Crystal & Symmetry & Case & Theory & Remark & Eigenvalue of A(²⁹Si) closest to zero [MHz] & ²⁹Si A-tensor principal component of second-largest magnitude [MHz] & ²⁹Si principal hyperfine coupling constant of largest magnitude [MHz] \\
\hline
4H-silicon carbide & - & Be–B defect pair (Be_Si–B_C), 4H polytype, charge -2, spin 1/2, on the hexagonal site of Si and the quasi-cubic site of C, about Cs symmetry, nucleus: Si with 3 C at 1.89 to 1.91 Å and 1 B at 1.91 Å, 1.91 Å from the atom with the most spin, mean of 2 alike & HSE06 & the isotropic part lacks core polarization & 16.8 & 21.4 & 23.9 \\
β-silicon nitride & - & Si-site Re, charge +1, spin 1, about Cs symmetry, nucleus: Si with 4 N at 1.72 to 1.74 Å, 3.09 Å from the atom with the most spin, mean of 2 alike & HSE06 & the isotropic part lacks core polarization & -10.1 & -10.2 & -12.7 \\
diamond cubic silicon & Fd-3m, #227 & Co in an interstitial position, charge 0, spin 1/2, about D3d symmetry, nucleus: Si with 1 Co at 2.33 Å and 4 Si at 2.33 to 2.43 Å, 2.33 Å from the atom with the most spin, mean of 6 alike & HSE06 & not HSE06's ground state; the isotropic part lacks core polarization & 12.3 & 13.8 & 13.9 \\